rev-vdW-DF2 run on Ti substituting for one Ru atom at a depth of 4.4 Å in Ru(10-11) finished: height of Ti above the clean surface's top atoms = -4.36 Å, displacement of Ti from the lattice site = 0.02 Å, distance from Ti to the nearest Ru = 2.65 Å, Bader charge of Ti = 1.28 e, largest displacement of a host atom = 0.03 Å